Simulation summary

crystal & symmetry & system & method & remark & result \\
\hline
TiC (titanium carbide) & Fm-3m, cubic & Pd_C & RPBE on r²SCAN geometries & not checked against measurements & solution energy (against bulk Pd and diamond) 4.25 eV \\
NbAl3 (niobium trialuminide) & I4/mmm, tetragonal & Au_Al, the lowest of the inequivalent sites, rich limits set by the pure elements or spontaneous vacancies, ignoring other compounds & RPBE on r²SCAN geometries & not checked against measurements & solution energy (Nb-rich, Au from bulk Au) -0.33 eV; solution energy (Al-rich, Au from bulk Au) 0.23 eV \\
Ni3Si (trinickel silicide) & Pm-3m, cubic & Ge_Si & PBEsol on r²SCAN geometries & not checked against measurements & solution energy (against bulk Ge and bulk Si) 0.78 eV \\
an extra Zn atom in amorphous HfO2 & - & charge +2, Fermi level at mid-gap, mean over cells' lowest sites & PBEsol on r²SCAN geometries & not checked against measurements; a learned potential made the glass; the glass settled further in some cells & solution energy (against bulk Zn) -0.20 eV; solution energy (against a free Zn atom) -1.78 eV \\
IrSi (iridium monosilicide) & Pnma, orthorhombic & Nb_Si, rich limits set by the pure elements or spontaneous vacancies, ignoring other compounds & PBEsol on r²SCAN geometries & not checked against measurements & solution energy (Ir-rich, Nb from bulk Nb) 0.27 eV; solution energy (Si-rich, Nb from bulk Nb) 1.73 eV \\
Ta4N3 & I4/mmm, tetragonal & Sb_Ta, vacancy-ordered rock-salt structure, the lowest of the inequivalent sites & RPBE on r²SCAN geometries & not checked against measurements & solution energy (against bulk Sb and bulk Ta) 4.24 eV \\
NbB2 (niobium diboride) & P6/mmm, hexagonal & Si_i & optB86b-vdW on r²SCAN geometries & not checked against measurements; it pushes an atom of B off its site & solution energy (against bulk Si) 7.55 eV \\
HfAl2O5 with an amorphous structure & - & one Kr atom, at one cell's lowest site, centred 0.64 Å from the nearest atom of the undisturbed glass, closest contact Kr to Al 2.62 Å & PBE0-D3(BJ) on r²SCAN+rVV10 geometries & not checked against measurements; a learned potential made the glass; bonds of the glass change & solution energy (from the free gas, negative if bound) 1.65 eV \\